According to r²SCAN, Y4As3S in I4/mmm, no. 139 has a K0 of 86 GPa. At the r²SCAN level, BaCuP in P6_3/mmc, no. 194 shows a B/G of 1.57, a longitudinal speed of sound of 4.62 km/s, a shear sound velocity of 2.72 km/s, a Debye-averaged speed of sound of 3.01 km/s, a Debye characteristic temperature of 314 K and an amorphous limit of the lattice thermal conductivity of 0.69 W/(m K). At the r²SCAN level, BaSrAgAu in F-43m, no. 216 shows an interband ε2 at 0.5 eV of 79, an interband ε2 at 0.75 eV of 17, an interband ε2 at 1 eV of 8.8, an interband ε2 at 1.25 eV of 6.5, an interband ε2 at 1.5 eV of 5.5 and an interband ε2 at 2 eV of 4.9. According to r²SCAN, Pb4Zr2Sb2O13 in Imm2 has an effective electron mass in the b direction of 0.34 m_0, a c-axis electron effective mass of 0.39 m_0 and an electron effective mass along a of 0.43 m_0.